Calculated properties

At the r2SCAN meta-GGA level, the (20-21) surface plane of ZrNb<sub>2</sub>C<sub>3</sub> (P6<sub>3</sub>/mmc, #194) shows a γ<sub>surf</sub> of 2.32 J/m².

According to DFT (PBEsol), the (311) surface plane of Bi<sub>2</sub>GeO<sub>5</sub> (Cmc2<sub>1</sub>, #36) has a γ<sub>surf</sub> of 0.72 J/m².

At the r2SCAN+rVV10 level, the (10-14) surface plane of NaGaGeAs<sub>2</sub> (R3m, #160) shows a γ<sub>surf</sub> of 0.58 J/m².

According to r2SCAN meta-GGA, the (100) surface of Ca3Bi2O8 (I41/a) has a γ<sub>surf</sub> of 0.88 J/m².

At the r2SCAN meta-GGA level, the (001) surface plane of BaSr<sub>7</sub>Ga<sub>4</sub>Nb<sub>4</sub>O<sub>24</sub> (P-4, #81) shows a γ<sub>surf</sub> of 1.19 J/m².

According to r2SCAN+rVV10, the (112) surface plane of BaPb<sub>4</sub>Se<sub>5</sub> (I4/m, #87) has a γ<sub>surf</sub> of 0.43 J/m².

At the r2SCAN meta-GGA level, the (110) surface plane of K<sub>2</sub>NbSbO<sub>6</sub> (Fm-3m, #225) shows a γ<sub>surf</sub> of 1.25 J/m².

According to r2SCAN+rVV10, the (010) surface plane of Se<sub>2</sub>S (C2, #5) (remark: may be polar) has a γ<sub>surf</sub> of 0.22 J/m².

At the r2SCAN+rVV10 level, the (011) surface plane of K<sub>4</sub>Pd<sub>2</sub>PoSe<sub>2</sub>S (Pmm2, #25) shows a γ<sub>surf</sub> of 0.36 J/m².

At the r2SCAN+rVV10 level, the (102) surface plane of beta-sulfur trioxide shows a γ<sub>surf</sub> of 0.13 J/m².

At the r2SCAN+U level, the (21-1) surface of Lu3BiMo2O12 (P2) shows a γ<sub>surf</sub> of 0.84 J/m².

According to r2SCAN meta-GGA, the (101) surface of Te5Se (P2/c) has a γ<sub>surf</sub> of 0.11 J/m².

According to r2SCAN meta-GGA, the (0001) surface plane of MgHfAgB<sub>3</sub> (P-3m1, #164) has a γ<sub>surf</sub> of 0.88 J/m².

According to r2SCAN+rVV10, the (111) surface plane of LiMgAgSi (F-43m, #216) has a γ<sub>surf</sub> of 0.74 J/m².

According to r2SCAN meta-GGA, the (023) surface plane of Sc<sub>2</sub>TiO<sub>5</sub> (Cmc2<sub>1</sub>, #36) has a γ<sub>surf</sub> of 1.05 J/m².

At the r2SCAN meta-GGA level, the (100) surface plane of silica (I-42d, #122) (remark: may be polar) shows a γ<sub>surf</sub> of 3.25 J/m². When SiO2 (phase not stated) is measured, the mean surface energy is 0.287 J/m² (surface free energy in vacuo).